DFT results

Formula & Case & Method & Remark & Standard deviation of the whole ESR pattern from In, Ga and H hyperfine splittings (mean over 21 sites) [mT] & Standard deviation of the whole ESR pattern from In, Ga and H hyperfine splittings (lowest of 21 sites) [mT] & Standard deviation of the whole ESR pattern from In, Ga and H hyperfine splittings (highest of 21 sites) [mT] & Scatter (1σ) of the standard deviation of the whole ESR pattern from In, Ga and H hyperfine splittings (over 21 sites) [mT] \\
\hline
a-InGaZnO₄ model prepared by cooling at 270 K/ps & O vacancy holding one H (charge 0; with one electron trapped on metals) & LAK on r2SCAN geometries & not checked against measurements; a learned potential made the glass; such forms are almost never the stable ones; some sites may ionize in a larger cell; some sites aren't minima in HSE06; some sites have a separate and much higher structure than the next lower charge's & 446.4 & 74.3 & 757.4 & 232.3 \\